Simulation summary

gaseous Mo(allyl)3, name: tris(allyl)molybdenum by binary-encounter-Bethe (BEB) theory on G0W0 levels//ωB97X-D3(BJ) (remark: not checked against measurements) -> electron-impact ionization rate coefficient (Maxwellian electrons, kT = 2 eV) 2.3e-15 m³/s, electron-impact ionization rate coefficient (Maxwellian electrons, kT = 3 eV) 1.3e-14 m³/s, electron-impact ionization rate coefficient (Maxwellian electrons, kT = 5 eV) 6.2e-14 m³/s, electron-impact ionization rate coefficient (Maxwellian electrons, kT = 10 eV) 2.6e-13 m³/s
gaseous MoO2(NMe2)2, name: bis(dimethylamido)dioxomolybdenum by binary-encounter-Bethe (BEB) theory on G0W0 levels//ωB97X-D3(BJ) (remark: not checked against measurements) -> electron-impact ionization rate coefficient (Maxwellian electrons, kT = 2 eV) 6.1e-16 m³/s, electron-impact ionization rate coefficient (Maxwellian electrons, kT = 3 eV) 4.7e-15 m³/s, electron-impact ionization rate coefficient (Maxwellian electrons, kT = 5 eV) 3.1e-14 m³/s, electron-impact ionization rate coefficient (Maxwellian electrons, kT = 10 eV) 1.6e-13 m³/s
gaseous Mo(EtCp)(CO)2(NO), name: dicarbonyl(ethylcyclopentadienyl)(nitrosyl)molybdenum by binary-encounter-Bethe (BEB) theory on G0W0 levels//ωB97X-D3(BJ) (remark: not checked against measurements) -> electron-impact ionization rate coefficient (Maxwellian electrons, kT = 2 eV) 1.4e-15 m³/s, electron-impact ionization rate coefficient (Maxwellian electrons, kT = 3 eV) 8.6e-15 m³/s, electron-impact ionization rate coefficient (Maxwellian electrons, kT = 5 eV) 4.7e-14 m³/s, electron-impact ionization rate coefficient (Maxwellian electrons, kT = 10 eV) 2.3e-13 m³/s
gaseous ZrClBr, name: bromochlorozirconium by binary-encounter-Bethe (BEB) theory on G0W0 levels//ωB97X-D3(BJ) (remark: not checked against measurements) -> electron-impact ionization rate coefficient (Maxwellian electrons, kT = 2 eV) 8.6e-16 m³/s, electron-impact ionization rate coefficient (Maxwellian electrons, kT = 3 eV) 5.3e-15 m³/s, electron-impact ionization rate coefficient (Maxwellian electrons, kT = 5 eV) 2.8e-14 m³/s, electron-impact ionization rate coefficient (Maxwellian electrons, kT = 10 eV) 1.2e-13 m³/s
gaseous WO2(NEt2)2, name: bis(diethylamido)dioxotungsten by binary-encounter-Bethe (BEB) theory on G0W0 levels//ωB97X-D3(BJ) (remark: not checked against measurements) -> electron-impact ionization rate coefficient (Maxwellian electrons, kT = 2 eV) 7.8e-16 m³/s, electron-impact ionization rate coefficient (Maxwellian electrons, kT = 3 eV) 6.4e-15 m³/s, electron-impact ionization rate coefficient (Maxwellian electrons, kT = 5 eV) 4.4e-14 m³/s, electron-impact ionization rate coefficient (Maxwellian electrons, kT = 10 eV) 2.4e-13 m³/s
gaseous RhCp(CO)(PF3), name: carbonyl(cyclopentadienyl)(trifluorophosphine)rhodium by binary-encounter-Bethe (BEB) theory on G0W0 levels//ωB97X-D3(BJ) (remark: not checked against measurements) -> electron-impact ionization rate coefficient (Maxwellian electrons, kT = 2 eV) 1e-15 m³/s, electron-impact ionization rate coefficient (Maxwellian electrons, kT = 3 eV) 6.4e-15 m³/s, electron-impact ionization rate coefficient (Maxwellian electrons, kT = 5 eV) 3.6e-14 m³/s, electron-impact ionization rate coefficient (Maxwellian electrons, kT = 10 eV) 1.8e-13 m³/s
gaseous TiH2, name: titanium dihydride by binary-encounter-Bethe (BEB) theory on G0W0 levels//ωB97X-D3(BJ) (remark: not checked against measurements) -> electron-impact ionization rate coefficient (Maxwellian electrons, kT = 2 eV) 4.9e-16 m³/s, electron-impact ionization rate coefficient (Maxwellian electrons, kT = 3 eV) 3e-15 m³/s, electron-impact ionization rate coefficient (Maxwellian electrons, kT = 5 eV) 1.4e-14 m³/s, electron-impact ionization rate coefficient (Maxwellian electrons, kT = 10 eV) 5.6e-14 m³/s
gaseous MgBr, name: magnesium monobromide by binary-encounter-Bethe (BEB) theory on G0W0 levels//ωB97X-D3(BJ) (remark: not checked against measurements) -> electron-impact ionization rate coefficient (Maxwellian electrons, kT = 2 eV) 8e-16 m³/s, electron-impact ionization rate coefficient (Maxwellian electrons, kT = 3 eV) 4.7e-15 m³/s, electron-impact ionization rate coefficient (Maxwellian electrons, kT = 5 eV) 2.2e-14 m³/s, electron-impact ionization rate coefficient (Maxwellian electrons, kT = 10 eV) 8.5e-14 m³/s